Simulation summary

Calculations on Hf2MnPt (P4/mmm) with r²SCAN yield a magnetic moment per atom of 0.00 μ_B/atom.
With r²SCAN, we obtain for MgCo6As3P (No. 187) a magnetic moment per atom of 0.00 μ_B/atom.
With r2SCAN+rVV10, we obtain for K2RhBr2Cl4 (No. 139) a magnetic moment per atom of 0.11 μ_B/atom.
With r2SCAN+U, we obtain for AgUF6 (No. 132) a magnetic moment per atom of 0.00 μ_B/atom.
With r2SCAN+rVV10, we obtain for La4CN (P2/m) a magnetic moment per atom of 0.07 μ_B/atom.
With r²SCAN, we obtain for Fe3Al2B2 (Cmmm) a magnetic moment per atom of 0.00 μ_B/atom.
Calculations on Mn2PdS4 (C2/m) with r²SCAN yield a magnetic moment per atom of 0.00 μ_B/atom.
Calculations on ScCo4P2 (No. 136) with r²SCAN yield a magnetic moment per atom of 0.00 μ_B/atom.
With r²SCAN, we obtain for V2Co2Ir2ZnAl (No. 115) a magnetic moment per atom of 0.00 μ_B/atom.
With r²SCAN, we obtain for NaCdZn2F8 (No. 82) a magnetic moment per atom of 0.08 μ_B/atom.
Calculations on YRuF6 (No. 12) with r²SCAN yield a magnetic moment per atom of 0.00 μ_B/atom.
With r2SCAN+rVV10, we obtain for Rb6NbI12 (R-3) a magnetic moment per atom of 0.05 μ_B/atom.
With r²SCAN, we obtain for Ta4Ru5Ga (No. 123) a magnetic moment per atom of 0.07 μ_B/atom.
Calculations on Sc3Zr (No. 25) with r²SCAN yield a magnetic moment per atom of 0.00 μ_B/atom.
With r²SCAN, we obtain for Na3Zn4F12 (No. 204) a magnetic moment per atom of 0.05 μ_B/atom.
With r²SCAN, we obtain for Ni3Mn3S8 (R-3m) a magnetic moment per atom of 0.51 μ_B/atom.